[MS2] NbWMo2Si8 [I4/mmm]: electronic DOS in a window of about ±0.4 eV centered on the Fermi energy = 0.227 states/eV per atom
[r²SCAN] BaAu2GaAl [I-4m2], neutral Al-on-Ba antisite, 25-atom cell: electronic DOS in a window of about ±0.4 eV centered on the Fermi energy = 0.433 states/eV per atom
[PBE0] Al6PAs5 [Cm, monoclinic]: computed largest eigenvalue gap in the neighborhood of the Fermi level = 2.927 eV, computed highest occupied to lowest unoccupied eigenvalue gap = 2.927 eV
[PBEsol0] geikielite (magnesium titanium trioxide), substitutional lutetium on the titanium site, 1 in every 8 substituted: computed largest eigenvalue gap in the neighborhood of the Fermi level = 4.839 eV, computed highest occupied to lowest unoccupied eigenvalue gap = 0.000 eV, cell spin magnetic moment = 1 μB, highest spin magnetic moment among all atomic sites = 0.142 μB; vs measured: undoped MgTiO3 (R-3): band gap = 3.7 eV (298 K)